First-principles data

SrCaHfZrO6 (F-43m), at 12 GPa; r²SCAN (remark: doubtful); hole effective mass (harmonic mean over directions): 1.217 m_e
CuBr-IV (P4/nmm); PET-MAD-S 1.6+D3(BJ) (machine-learned potential); lowest optical phonon frequency at Γ (imaginary shown as negative): 42.42 1/cm
PtHg2 (P4/mmm), -3% uniaxial strain along [110]; r²SCAN; a-axis length: 4.768 angstrom; lattice parameter c: 2.966 angstrom; calculated density: 14.70 g cm⁻³; mean NN distance: 2.808 angstrom; shortest Pt nearest-neighbour distance: 2.808 angstrom; longest Pt bond length in the first coordination shell: 2.966 angstrom; vs experiment: unstrained PtHg2 (PtHg2 type, tetragonal, P4/mmm): a = 4.675, c = 2.918 Å, density 15.6 g/cm³ (calculated from lattice parameters)
NaLi3C2O6 (C2/m), at 12 GPa; PBE+D3; hole effective mass (harmonic mean over directions): 1.913 m_e
CoNi2GeSi2 (Pm); PET-OMat-S (machine-learned potential) (remark: without LO-TO splitting); highest phonon wavenumber at q = 0 (without LO–TO splitting): 395 1/cm
Be2Ir4GaAl (R-3m), +1.6% biaxial strain in the (0001) plane; r²SCAN; relative change in the (0001) interplanar spacing: -1.276 %
Nb3CoPd2Ge3 (Amm2); GGA-PBE; enthalpy of formation: -0.43 eV/atom
SrNiCO4 (Ccc2); PBE+U; highest spin magnetic moment among all atomic sites: 1.760 μ_B
tin selenide, 2D form; GGA-PBE (remark: doubtful: the cell's symmetry or starting geometry may have kept it from a lower structure; without LO-TO splitting); highest phonon wavenumber at q = 0 (without LO–TO splitting): 192 1/cm
CsCl-type ruthenium aluminide, +2.4% uniaxial strain along [001], other dimensions held; GGA-PBE; near-Fermi-level density of states (DOS, window half-width ≈ 0.2 eV): 0.829 states/eV per atom; Fermi-surface average of v_F: 5.325 10⁵ m/s; energy difference ΔE with respect to the unstrained lattice: 7.200 meV per atom; uniaxial normal stress (compression negative): 7.042 GPa
Si2CGe (I-42d), -1% biaxial strain in the (001) plane; r²SCAN; relative change in the (001) interplanar spacing: 0.745 %
HfNi4Sn (F-43m), -1% biaxial strain in the (001) plane; r²SCAN; near-Fermi-level density of states (DOS, window half-width ≈ 0.2 eV): 0.807 states/eV per atom; energy difference ΔE with respect to the unstrained lattice: 2.281 meV per atom; ⟨σ_∥⟩ (tension positive): -2.650 GPa